[B2GP-PLYP-D3(BJ)//ωB97X-D3(BJ)] the gas-phase dissociative electron attachment e⁻ + EtOH → CH2CH2OH⁻ + H, parent molecule: ethanol (remark: not checked against measurements): thermochemical threshold Eth(0 K) = 3.67 eV
[r²SCAN+rVV10] unsupported (110) thin film of polar orthorhombic HfO2 (space group Pmn21) with a thickness of 5 metal-atom layers, ε∥ = -1.5% (biaxial), both faces clean, (hkl) in the 3.4 × 5.1 × 3.8 Å setting (remark: not checked against measurements): avg. bond length of surface O (CN = 2) = 2.03 Å, avg. Bader charge of surface O (CN = 2) = -1.29 e, avg. bond length of surface O (CN = 3) = 2.13 Å, avg. Bader charge of surface O (CN = 3) = -1.33 e, avg. bond length of surface O (CN = 4) = 2.18 Å, avg. Bader charge of surface O (CN = 4) = -1.33 e
[harmonic transition-state theory on r²SCAN+rVV10//rev-vdW-DF2] SiH3I* → SiH3* + I* on the Si-terminated TaSi2(10-12) surface (remark: the same calculation in rev-vdW-DF2 missed its lab check on barriers; it probably has a faster way to split; the saddle is mainly another motion than the bond's breaking): log10 of the rate constant of the forward reaction in s⁻¹ at 200 °C = 10.6, log10 of the rate constant of the forward reaction in s⁻¹ at 300 °C = 10.8, log10 of the rate constant of the forward reaction in s⁻¹ at 400 °C = 11.0, log10 of the reaction probability per gas-surface collision at 300 °C = -1.3
[transition-state theory on optB88-vdW//r²SCAN+rVV10] non-crystalline SiO2 with 4.1 surface OH groups per square nanometer, reaction [C5H7O2]* + MoF6 → F* + [C5H7O2]MoF5* at a full inhibitor layer of acetylacetone (enol) (bound by Hacac → C5H7O2* + H*; 0.7 per nm²), surface cell area 1.45 nm², p = 10 Pa (remark: not checked against measurements; a product has no bond to the surface, and might desorb; an unconfirmed saddle; one patch of a glass that a learned potential made; other bonds change too; the product can fall back, so it assumes a further step that takes 1 s; the slab has a lower form; with estimated vibrations): log10 of the net rate per site in s⁻¹ at 250 °C, for this reaction in the absence of competing ones = -4.0, log10 of the net rate per site in s⁻¹ at 400 °C, for this reaction in the absence of competing ones = -5.8, log10 of the net rate per site in s⁻¹ at 550 °C, for this reaction in the absence of competing ones = -7.0
[CCSD(T)//ωB97X-D3(BJ)] the gas-phase ion-pair formation e⁻ + Ir(NH2)2 → Ir(NH2)⁺ + NH2⁻ + e⁻ (remark: not checked against measurements): thermochemical threshold Eth(0 K) = 11.13 eV
[r²SCAN+rVV10] isolated Mo adatom on Cu(111) with 25% Zn in the top layer (remark: this method missed its lab check on metal adatoms; the added element's arrangement is assumed): adatom adsorption energy, E_ads = E(slab+atom) − E(slab) − E(atom) = -2.523 eV
[r²SCAN + SOC + Boltzmann transport with a constant relaxation time] Rh8Ca3B6 (space group Fmmm, no. 69), crystal structure from r²SCAN, cell edges a, b, c in order of increasing length (remark: the same calculation in r2SCAN missed its lab check on Hall coefficients for a constant mean free path): ordinary RH at 295 K (H ∥ a, low-field limit, negative if electron-like) = 6.77 ×10⁻¹⁰ m³/C, low-field ordinary Hall constant at 295 K for a field applied along the b direction (positive if hole-like) = 1.40 ×10⁻¹⁰ m³/C, ordinary Hall resistivity per unit field ρH/B at 295 K for weak B along c (negative for electron-like conduction) = 3.45 ×10⁻¹⁰ m³/C, directional mean of the ordinary Hall coefficient for ωcτ ≪ 1 at 295 K (RH < 0 for electrons) = 3.87 ×10⁻¹⁰ m³/C
[hybrid DFT (HSE06)] beta-Si3N4, B-C pair (B_Si–C_Si), lowest formation energy configuration for each q (remark: not checked against measurements): relaxation volume of the defect with charge 0 = -11.6 Å3
[ωB97M-V/SMD//B3LYP-D4 with 12 explicit outer waters plus a DLPNO-CCSD(T) correction found without them] ionization equilibrium HNO3 ⇌ H⁺ + NO3⁻ (aqueous), ligand, in any protonation state: nitrate (remark: the method's mean absolute error on like measurements is 1.0 log units; a structure keeps a stray imaginary mode; a species often fell apart among outer waters): pKa (25 °C) = -2.0
[a mean-field microkinetic model on RPBE//rev-vdW-DF2 (worse than guessing on published processes)] thermal ALD of RhAl on Al/Rh-terminated RhAl(110) from Rh(acac)(CO)2, then Al(CH3)3, doses: 10 Pa for 2 s then 100 Pa for 10 s, with 5 s purges, acac: acetylacetonate (remark: this model missed its lab check; the model has no sink for the precursor's carbon, so any that stays limits growth; saturation is unsure, as dense layers rebuild the surface; no growth of RhAl, with solid Al2O3 favoured; that may be false, as this functional puts deposition too far uphill; not yet steady): net Al loading per cycle at T = 300 °C = 0.016 atoms/nm², net Rh loading per cycle at T = 300 °C = 0.0089 atoms/nm²
[DFT (r2SCAN)] a-InGaZnO4, O atom (neighbours Ga at 1.80 Å (which has 4 O), Zn at 1.86 Å (4 O), In at 2.18 Å (6 O); 2.37 Å from the defect) at interstitial H (charge 0; as H on metal; nearest metals Zn at 1.9 Å, In at 2.7 Å, Ga at 2.9 Å, Ga at 3.2 Å and In at 3.2 Å) (remark: a learned potential made the glass; the structure isn't a minimum in HSE06; this form is never the stable one in HSE06): atomic s spin population ρs in the PAW sphere = 0.005 electrons, p-orbital spin population in the atom's PAW sphere = 0.123 electrons
[rev-vdW-DF2] vdW bilayer of InSe with zero twist angle and AbbA BccB stacking, εxx = εyy = +4%, atomic planes listed from the bottom, A/B/C for anions and a/b/c for cations (remark: not checked against measurements): electrostatic potential difference (vacuum above minus vacuum below) = 23.2 mV, interlayer shear mode (SM) frequency for rigid layers = 14.6 cm^-1, interlayer breathing frequency ωLB in the rigid-layer model = 24.1 cm^-1, avg. ESP at upper-layer atoms minus avg. ESP at lower-layer atoms = 20.7 mV
[hybrid DFT (HSE06)] AlN, B-H pair (B_Al–H_i), lowest formation energy configuration for each q (remark: not checked against measurements): ΔE^f (q = +1, EF = Ev, hydrostatic, ΔV/V0 = -1.5%) = -65 meV, ΔE^f (q = +1, EF = Ev, hydrostatic, ΔV/V0 = +1.5%) = 61 meV, strain-induced shift in formation energy under -2% in-plane biaxial strain on (001), q = +1, EF = E_VBM = -242 meV, strain-induced shift in formation energy under +2% in-plane biaxial strain on (001), q = +1, EF = E_VBM = 201 meV, strain-induced shift in formation energy for the lowest-energy defect orientation, uniaxial stress along [100], -1% strain, q = +1, EF = E_VBM = -127 meV, strain-induced shift in formation energy for the lowest-energy defect orientation, uniaxial stress along [100], +1% strain, q = +1, EF = E_VBM = -2 meV
[RPBE//r²SCAN+rVV10] (2×1) Si(100) with one hydrogen atom chemisorbed on each atom of the surface dimers, etch step (*Si)2(*SiH)SiH + I(g) → (*Si)2(*SiH)Si• + HI(g) (I• taking H), 1.18 nm² surface cell (remark: not checked against measurements; without the halogen atom's spin-orbit coupling): net energy change from isolated reactants to isolated products = 0.03 eV
[DD-RSH-CAM] beta-Ga2O3 (space group C2/m, no. 12), Pt interstitial (remark: this charge state isn't settled): nearest-neighbour Pt–O distance, charge state +5 = 1.91 Å, nearest-neighbour Pt–O distance, charge state +4 = 1.96 Å, nearest-neighbour Pt–O distance, charge state +2 = 1.94 Å, nearest-neighbour Pt–O distance, charge state 0 = 1.95 Å
[harmonic transition-state theory on rev-vdW-DF2] the reaction CH3C(CH)CH2* → CH3C(CH)CH* + H* on Al/Ni-terminated NiAl(110) (remark: this method missed its lab check on barriers): log10 of the rate constant of the forward reaction in s⁻¹ at 200 °C = 7.7, log10 of the rate constant of the forward reaction in s⁻¹ at 300 °C = 8.7, log10 of the rate constant of the forward reaction in s⁻¹ at 400 °C = 9.5, log10 of the reverse rate constant in s⁻¹ at 300 °C, per site at unit coverages = 7.8
[r²SCAN+rVV10//rev-vdW-DF2] CH3CH(CH3)CH3* → CH3C(CH3)CH3* + H* on the Si-terminated tetragonal WSi2(112) surface (remark: the same calculation in rev-vdW-DF2 missed its lab check): intrinsic activation energy of the surface step, from the adsorbed reactant = 1.32 eV, transition-state energy referenced to the vapor-phase reactant = 0.92 eV
[transition-state theory on ωB97M-V//PBE0-D3(BJ) with Lindemann falloff] gas-phase reaction Pt(CH3)2(CO)2 → Pt(CO)2 + C2H6 (remark: this method missed its lab check on main-group rates): lg(k/s⁻¹) at 300 °C in 100 Pa of N2 = -5.0
[r²SCAN-D4//PBE0-D3(BJ)] gas-phase reaction SnPh4 → SnPh3 + Ph (remark: not checked against measurements): BDE_298 = 297.6 kJ mol⁻¹
[hybrid DFT (HSE06)] wurtzite Zn0.67Mg0.33O with Se on 8.33% of the anion sites, stress-free, one quasi-random Zn32Mg16O44Se4 cell (remark: this method missed its lab check): calculated bandgap energy (counting any defect levels) = 2.75 eV
[scalar-relativistic ωB97M-V] isolated neutral In–In atom pair, lowest-lying state found, central collision (b = 0), energy in the centre-of-mass frame (remark: not checked against measurements): internuclear separation at closest approach for E = 1000 eV = 0.721 Å, internuclear separation at closest approach for E = 3000 eV = 0.522 Å
[B2GP-PLYP-D3(BJ)//ωB97X-D3(BJ)] gas-phase ion-pair formation e⁻ + SeMe(vinyl) → Se(vinyl)⁻ + CH3⁺ + e⁻ (remark: not checked against measurements): thermochemical threshold Eth(0 K) = 10.28 eV
[transition-state theory on rev-vdW-DF2//r²SCAN+rVV10 (no better than guessing on published processes)] bare Ru(0001) as against amorphous HfO2 with 6.7 × 10¹⁴ OH/cm², initial uptake of tetrakis(dimethylamido)hafnium after the inhibitor benzaldehyde (100 Pa; a layer with a one-molecule gap in each cell wherever it stays), at 10 Pa precursor (remark: this method missed its lab check on sticking probabilities; first steps on ideal surfaces, not a film's selectivity; one patch of a glass that a learned potential made; the limits are for a further step that takes 1 s or no time; this approach missed its lab check on selectivity; uptake on Ru(0001) is rough): lower estimate of log10 of the relative uptake rate, Ru(0001) vs. HfO2, at T = 150 °C = -3.9, lower estimate of log10 of the relative uptake rate, Ru(0001) vs. HfO2, at T = 250 °C = -7.7, lower estimate of log10 of the relative uptake rate, Ru(0001) vs. HfO2, at T = 350 °C = -9.5, upper limit of the common logarithm of the uptake rate on Ru(0001) divided by that on HfO2, 150 °C = -2.4, upper limit of the common logarithm of the uptake rate on Ru(0001) divided by that on HfO2, 250 °C = -4.0, upper limit of the common logarithm of the uptake rate on Ru(0001) divided by that on HfO2, 350 °C = -4.8
[ωB97M-V/SMD//B3LYP-D4] second intermediate in the aqueous cleavage of the Si-N bond of Si(OH)3-NHSiH3 (a cluster model of silicon nitride) by OH⁻ with N(CH3)4⁺, 3 further explicit waters, etchant at 1 mol/L, its parts already together, associative path; at this point: adduct: Wiberg bond order (WBO) of the silicon–nitrogen bond to the leaving group = 0.36, IAO charge on the central Si atom = 1.85 e, partial charge on the leaving nitrogen from intrinsic atomic orbital analysis = -0.94 e